formula & system & theory & remark & reaction energy from the separated reactants to the adsorbed products [eV] \\
\hline
amorphous HfO₂ with 6.7 OH/nm² & reaction GaCl3 → GaCl2* + Cl* at a full inhibitor layer of aniline (bound by aniline + OH* → C6H6N* + H2O; 4.2 per nm²), A = 1.19 nm² per cell & HSE06-D3(BJ)//r²SCAN+rVV10 & not checked against measurements; one patch of a glass that a learned potential made & -0.32 \\